Ba3In2Ge4 in C2/m by DFT-r2SCAN → N(EF) 0.44 per eV per atom
ZrSnBi in P4/nmm by r2SCAN+rVV10 → N(EF) 0.39 per eV per atom
Sr2CaAl2Ge2 in Immm by DFT-r2SCAN → N(EF) 0.27 per eV per atom
MoIr in P4/mmm by DFT-r2SCAN → N(EF) 0.45 per eV per atom
Hf3TaN2 in Cmcm by DFT-r2SCAN → N(EF) 0.34 per eV per atom
ScRuPdAl in Pmmm by DFT-r2SCAN → N(EF) 0.18 per eV per atom
Ca2MgIn2 in P4/mbm by DFT-r2SCAN → N(EF) 0.55 per eV per atom
PrPt5 in P6/mmm by DFT-r2SCAN → N(EF) 0.66 per eV per atom
SmNiGe3 in Cmmm by DFT-r2SCAN → N(EF) 0.26 per eV per atom
La4Cu3O4Se4 in I-42m by DFT-r2SCAN → N(EF) 0.35 per eV per atom
AuGeS in Pca21 by DFT-r2SCAN → N(EF) 0.29 per eV per atom
La4MgNi2 in Cc by DFT-r2SCAN → N(EF) 0.94 per eV per atom
InAsTe3 in P21/m by r2SCAN+rVV10 → N(EF) 0.024 per eV per atom
SrZn11Ga in C2/m by DFT-r2SCAN → N(EF) 0.20 per eV per atom
Mg3Au in P-3c1 by DFT-r2SCAN → N(EF) 0.28 per eV per atom
HfZrRh2Cu2In2 in P-4m2 by DFT-r2SCAN → N(EF) 0.60 per eV per atom